Simulation summary

According to LAK on r2SCAN geometries, an O atom (bonded to 3 In and 1 Zn; 3.40 Å from the defect) at an O vacancy (charge 0; the missing O was bonded to 3 In and 1 Ga; nearest metals In at 1.7 Å, Ga at 1.8 Å, In at 2.4 Å, In at 2.6 Å and Zn at 3.3 Å) in low-density non-crystalline InGaZnO4 (mass density 5.53 g/cm³) (remark: such values missed their lab check; a learned potential made the glass) has a quadrupole coupling C_Q of ¹⁷O of -1.34 MHz.